| crystal | symmetry | case | functional | result |
|---|---|---|---|---|
| CoAsTe | Pmn2₁ | - | r2SCAN | volume 18.4 Å^3/atom |
| La₂Zn₂GeSn | Amm2 | - | HSE12s | calculated energy gap 0.00 eV |
| TlAsF6 | R-3 | +3% biaxial strain in the (11-20) plane, other dimensions held | GW (G0W0 from PBEsol) | calculated direct band gap 9.078 eV |
| Sr₆SnSiNF | F-43m | - | HSE06 | calculated direct band gap 0.378 eV |